First-principles data

r2SCAN on HSE06 geometries predicts that the Mg vacancy in magnesium oxide (MgO) (charge +2, spin 2, about D4h symmetry, nucleus: Mg with 6 O at 2.06 to 2.13 Å, 2.13 Å from the atom with the most spin, mean of 4 alike) (remark: HSE06, which gave the structure, may spread the hole too far; the isotropic part lacks core polarization) has an isotropic HFCC of magnesium-25 of 0.94 MHz and an anisotropic ²⁵Mg hyperfine coupling constant b (A∥ = a + 2b) of 0.04 MHz.